Simulation summary

LiLuMnO3 in Cmcm, No. 63 was studied in r²SCAN+U, where its average Bader charge of Li equals 0.89 e, its average Bader charge of Lu equals 2.16 e, its average Bader charge of Mn equals 1.34 e and its average Bader charge of O equals -1.47 e.

Within DFT-r2SCAN, YMg3Cu in Cmmm, No. 65 is found to have a formation energy per atom of -0.12 eV per atom.

Within r²SCAN+rVV10 shifted to the HSE06 gap, YAgSn2Se4 in P2/m is found to have a zero-frequency electronic refractive index of 3.58, an optical permittivity ε_opt of 12.8, a RI at 589 nm of 4.88, a zero-frequency electronic birefringence Δn(0) of 0.203, a Δn at 589 nm of 0.404 and a photon energy at which the direct absorption coefficient reaches 1 μm⁻¹ of 1.50 eV.

C24H46Cl2P2Pt in P-1, No. 2 was studied in DFT-HSE06, where its calculated energy band gap equals 4.57 eV.

Within DFT-r2SCAN, the 99Ru Mössbauer spectrum of YCoRuSi2 in I-4m2 is found to have a Ru IS vs. Ru metal of -0.19 mm/s, an electric quadrupole interaction parameter eQV_zz for ruthenium of 0.08 mm/s, a principal EFG component Vzz at the Ru site of 0.97 ×10²¹ V/m² and an asymmetry parameter of the electric field gradient at Ru of 0.00.

ScRhSi in Pnma, No. 62 was studied in DFT-r2SCAN, where its scandium 3d density of states at the Fermi energy per eV per scandium atom equals 0.46, its rhodium 4d density of states at the Fermi energy per eV per rhodium atom equals 0.26 and its silicon 3p density of states at the Fermi energy per eV per silicon atom equals 0.23.

Within DFT-r2SCAN, BaCuIn6 in P4/mmm, No. 123 is found to have a real part of the dielectric constant at a wavelength of 633 nm of -5.4 and a dielectric loss factor ε″ at 633 nm wavelength of 26.

TaMn2 in P6_3/mmc, No. 194 was studied in DFT-r2SCAN, where its logarithmic derivative of the magnetic moment with respect to volume equals 2.13 and its bulk modulus B equals 118 GPa.